DFT results

tetragonal CaMgLaAg [P4mm, no. 99] by r²SCAN -> electronic density of states near the Fermi level (within about 0.4 eV) 0.816 states/eV per atom
orthorhombic MoNiP [Pnma, no. 62] by r²SCAN -> electronic density of states near the Fermi level (within about 0.4 eV) 0.706 states/eV per atom